amorphous InGaZnO4 with a low mass density of 5.53 g cm⁻³, O atom (bonded to 2 In and 1 Ga; 3.35 Å from the defect) at an O vacancy holding one H (charge +1; as H on metal; the missing O was bonded to 1 In and 2 Ga; nearest metals Ga at 1.7 Å, In at 2.2 Å, Ga at 2.5 Å, Zn at 3.0 Å and Ga at 3.5 Å); r²SCAN (remark: such values missed their lab check; a learned potential made the glass); quadrupole coupling C_Q of ¹⁷O 4.51 MHz; field-gradient asymmetry η 0.65